Simulation summary

Calculations on rhombohedral Ca2PI (R-3m, no. 166) with r2SCAN+rVV10 and r2SCAN yield a mean LO phonon frequency ωLO of 31 meV.
Calculations on orthorhombic dysprosium(III) selenide (Pnma, no. 62) with r²SCAN yield a mean LO phonon frequency ωLO of 24 meV.
Calculations on orthorhombic GeB4O7 (Pmn21, no. 31) with r²SCAN yield a mean LO phonon frequency ωLO of 84 meV.
Calculations on orthorhombic Sr3AlAs3 (Cmce, no. 64) with r2SCAN+rVV10 and r2SCAN yield a mean LO phonon frequency ωLO of 24 meV.